SrCaCuO3 (C2/m), at a temperature of 600 K; r²SCAN; lattice thermal conductivity: 3.3 W/(m K); isotopically pure lattice thermal conductivity: 3.4 W/(m K); lattice thermal conductivity in 100 nm grains: 2.7 W/(m K); lattice thermal diffusivity: 1.1 mm²/s; isochoric heat capacity: 2.95 MJ/(m³ K); heat capacity weighted anharmonic linewidth percent of frequency: 5.1